[PBE] ordered Ta0.5Nb0.5C (P-6m2), under +1.5% of biaxial strain in the (0001) plane: lattice constant a = 3.101 Å, lattice constant c = 11.43 Å
[PBE] BiSbSe3, sheet: ionization energy = 5.74 eV
[AM05] (010) ordered Na0.5Li0.5Ga4 surface (C2/m), 4.2 Å film: work function = 3.54 eV
[PBE] Fe2TeO6 (P42/mnm), (001) surface, 13.4 Å film (remark: not the ground state): largest spin moment on one atom = 3.426 μB
[GFN1-xTB (tight binding)] ReMo3S8 (Pmm2), Cl at the S position (site 1 of 4), 6.25% Cl: density of states within about 0.4 eV of the Fermi level = 0.268 states/eV per atom
[r2SCAN] Hf3Zr2N5 (R-3m), neutral O interstitial, 40-atom cell: largest shift of a host atom = 0.273 Å
[PET-OMAD-S (machine-learned potential)] AlIn2PSb2 (Cm): formation energy = -0.14 eV/atom
[PBEsol] W2TaSi6 (C2/m), Sc at the Ta position, 1 in 5: substitution energy = 0.67 eV
[vdW-DF] MgZnO2 (Pm), neutral Zn vacancy (site 2 of 3), 24-atom cell: net spin moment of the cell = 2 μB, largest spin moment on one atom = 0.505 μB
[vdW-DF-C09] (100) ordered Ta0.5Nb0.5 surface (P21/m), 5.6 Å film: work function = 3.50 eV
[rev-vdW-DF2] Zr2ScC3 (I4/mmm) (remark: doubtful: it includes the strain energy of another functional's geometry): formation energy = -0.76 eV/atom
[PBE] phi-In2Ag, neutral In vacancy, 24-atom cell: mean outward shift of the defect site's first shell of neighbours = 0.039 Å, largest shift of a host atom = 0.159 Å
[HSE06@PBE] GaIn3O6 (R3): calculated band gap = 2.90 eV
[PBEsol] HfTi3N2 (Amm2), (010) surface, 13.9 Å film: work function = 3.64 eV
[PBE] ordered Sn0.25Si0.75C (P-43m), neutral Sn interstitial, 32-atom cell: largest shift of a host atom = 1.758 Å
[PBEsol] MoGeSi (Pnma): calculated band gap = 0.00 eV
[PET-MAD-S 1.6 (machine-learned potential)] ordered Si0.5Ge0.5 (P-6m2): formation energy = 0.02 eV/atom
[PBEsol] LaFeSi (P4/nmm), (100) surface, 6.1 Å film (remark: doubtful): mean distance to the nearest neighbour = 2.430 Å, distance between the film's outermost nuclei = 4.503 Å, shortest distance between two atoms = 2.248 Å
[PBEsol] (001) NaCl-type SnSe surface, 11.9 Å film: mean distance to the nearest neighbour = 2.754 Å, distance between the film's outermost nuclei = 8.816 Å, shortest distance between two atoms = 2.746 Å
[r2SCAN] AlCuNb2 (Pmmm), Ga at the Al position, under -0.5% of biaxial strain in the (001) plane ({100} on the underlying tetragonal axes), 25% Ga: density of states within about 0.4 eV of the Fermi level = 0.572 states/eV per atom
[r²SCAN+rVV10] epsilon-Fe (remark: doubtful): density of states within about 0.4 eV of the Fermi level = 1.230 states/eV per atom
[HSE06] ordered In0.25Ga0.75Se0.75S0.25 (P3m1), Sb at the Se position (site 3 of 3), 1 in 12: calculated gap between filled and empty levels = 0.000 eV
[PBEsol0] WMo3S8 (P-6m2), Br substituting for S (site 4 of 4), 1 in 24: calculated gap between filled and empty levels = 0.000 eV
[LDA] HfRuSr2O6 (I4/m) (remark: doubtful: the average over energy may be far from the value at the Fermi level itself, and can even change the other way): density of states within about 0.4 eV of the Fermi level = 0.349 states/eV per atom, spin polarisation near the Fermi level = -39.90 %
[optB88-vdW] ordered Ga0.75Al0.25N (P3m1), Sn at the Al position (site 1 of 2), 16.7% Sn (remark: doubtful): net spin moment of the cell = 0.360 μB, largest spin moment on one atom = 0.093 μB
[PBEsol] NiCu2Al3 (P-3m1), (10-10) surface, 3.6 Å film: density of states within about 0.2 eV of the Fermi level = 0.470 states/eV per atom
[r2SCAN] ordered Ge0.75Si0.25 (P-6m2): lattice constant a = 3.958 Å, lattice constant c = 12.98 Å
[LAK] (11-20) TiSiC2 surface (R3m), 9.6 Å film (remark: doubtful: it includes the strain energy of another functional's geometry): surface energy = 1.99 J/m2
[PBEsol] SnHfSi2O8 (I-4m2): hole mass (harmonic mean over directions) = 2.212 m_e, shear modulus (Hill average) = 99.84 GPa, Young's modulus (Hill average) = 259.7 GPa, highest zone-centre vibration of the computed cell = 999.4 cm⁻¹, energy of mixing from HfSiO4 and SnSiO4 in the I41/amd structure = -5.817 meV/atom, Poisson's ratio (Hill average) = 0.300
[PBEsol] (101) AuNa2 surface (I4/mcm), 6.6 Å film: mean distance to the nearest neighbour = 2.883 Å, distance between the film's outermost nuclei = 5.280 Å, shortest distance between two atoms = 2.749 Å
[PBEsol] (100) Ag2S surface (P43212), 8.9 Å film: surface energy = 0.33 J/m2
[PBE] ordered Mg0.5Zn0.5Al2O4 (Cm), neutral O vacancy (site 1 of 8), 28-atom cell, from the pure elements: formation energy = 6.31 eV